{"compound": "titanium disilicide", "space_group": "Cmcm", "system": "unsupported 0.71-nm-thick nanosheet with (001) faces, made, at 300 K, for charge transport in the [1-10] direction in a slab of 4 atomic planes", "method": "RPBE on rescaled r2SCAN geometries", "remark": "not checked against measurements", "ballistic conductance per width (Fermi level shifted by -0.2 eV) [G₀/nm]": 5.04, "ballistic conductance per width (Fermi level shifted by -0.1 eV) [G₀/nm]": 5.30, "ballistic conductance per width (Fermi level shifted by +0.1 eV) [G₀/nm]": 4.01, "ballistic conductance per width (Fermi level shifted by +0.2 eV) [G₀/nm]": 2.94}
{"compound": "TaSi2", "space_group": "P6222", "system": "free-standing 0.78 nm thick (10-10) film, 11 atomic layers, both faces Si-terminated and cut 0.66 Å above the next Si layer, 300 K, current along [1-210]", "method": "RPBE on rescaled r2SCAN geometries", "remark": "not checked against measurements", "ballistic conductance per width [G₀/nm]": 2.84, "ballistic conductance per cross-sectional area [×10¹⁵ S/m²]": 0.278, "ratio to the bulk's ballistic conductance per area": 0.754, "ratio to the bulk's conductivity (at the same constant relaxation time)": 0.447}
{"compound": "molybdenum", "space_group": "Im-3m", "system": "unsupported 0.91-nm-thick nanosheet with (111) faces, made, at 300 K, for charge transport in the [10-1] direction in a slab of 10 atomic planes", "method": "RPBE on rescaled r2SCAN geometries", "remark": "not checked against measurements", "ballistic conductance per width (Fermi level shifted by -0.2 eV) [G₀/nm]": 8.67}
{"compound": "dinickel silicide", "space_group": "Pnma", "system": "unsupported 1.23-nm-thick nanosheet with (100) faces, made, 30 atomic layers, symmetric Ni termination, as-cut d12 = 0.63 Å to the subsurface Ni layer, T = 300 K, I ∥ [001]", "method": "DFT-r2SCAN", "remark": "not checked against measurements", "ballistic conductance per width [G₀/nm]": 5.55, "ballistic conductance per cross-sectional area [×10¹⁵ S/m²]": 0.348, "ratio to the bulk's ballistic conductance per area": 0.577, "ratio to the bulk's conductivity (at the same constant relaxation time)": 0.340}
{"compound": "NbP", "space_group": "I41md", "system": "free-standing 0.67 nm thick (100) film, 4 atomic layers, with 2.6 Cl atoms/nm² adsorbed in an ordered layer on the top face, 300 K, current along [001]", "method": "PBEsol + non-self-consistent spin-orbit coupling on rescaled r2SCAN geometries", "remark": "not checked against measurements", "ballistic conductance per width [G₀/nm]": 2.04, "ballistic conductance per cross-sectional area [×10¹⁵ S/m²]": 0.238, "ratio to the bulk's ballistic conductance per area": 9.54, "ratio to the bulk's conductivity (at the same constant relaxation time)": 7.38, "ratio to the clean film's ballistic conductance (along the same crystal direction)": 0.889}
{"compound": "rhenium", "space_group": "P63/mmc", "system": "unsupported 4.02-nm-thick nanosheet with (0001) faces, made, at 300 K, for charge transport in the [11-20] direction in a slab of 18 atomic planes", "method": "PBEsol + non-self-consistent spin-orbit coupling on rescaled r2SCAN geometries", "remark": "not checked against measurements; a lower magnetic state may have been missed", "ballistic conductance per width [G₀/nm]": 49.0, "ballistic conductance per cross-sectional area [×10¹⁵ S/m²]": 0.948, "ratio to the bulk's ballistic conductance per area": 0.975, "ratio to the bulk's conductivity (at the same constant relaxation time)": 0.959}
{"compound": "NbAs", "space_group": "I41md", "system": "free-standing 2.95 nm thick (001) film, 20 atomic layers, unlike faces with the top one Nb-terminated, with 8.3 N atoms/nm² adsorbed in an ordered layer on the top face, 300 K, current along the more conductive in-plane <100> axis", "method": "PBEsol + non-self-consistent spin-orbit coupling on rescaled r2SCAN geometries", "remark": "not checked against measurements", "ballistic conductance per width [G₀/nm]": 8.72, "ballistic conductance per cross-sectional area [×10¹⁵ S/m²]": 0.231, "ratio to the bulk's ballistic conductance per area": 4.98, "ratio to the bulk's conductivity (at the same constant relaxation time)": 4.33}
{"compound": "osmium monosilicide", "space_group": "Pm-3m", "system": "unsupported 0.73-nm-thick nanosheet with (100) faces, made, 5 atomic planes, both outermost planes Si, [011] transport at 300 K", "method": "PBEsol on rescaled r2SCAN geometries", "remark": "not checked against measurements; a lower magnetic state may have been missed; functionals differ widely on its moments", "ballistic conductance per width (Fermi level shifted by -0.2 eV) [G₀/nm]": 9.79, "ballistic conductance per width (Fermi level shifted by -0.1 eV) [G₀/nm]": 10.1, "ballistic conductance per width (Fermi level shifted by +0.1 eV) [G₀/nm]": 7.70, "ballistic conductance per width (Fermi level shifted by +0.2 eV) [G₀/nm]": 7.74}